crystal; system; method; remark; E_seg^FS, substitutional solute from bulk MoSi2 to the MoSi2 fracture surface (negative = bound) [eV]
Cu substituting for Si at the coincidence interface of tetragonal MoSi2(110) with Si-terminated 3C-SiC(111); interfacial solute density of one atom per 0.71 nm², 4:9 surface cells in coincidence at 0.1°, SiC side strained by -2% and -2.3%; r²SCAN; "not checked against measurements; an idealized interface, with no sites tried inside the SiC"; -0.84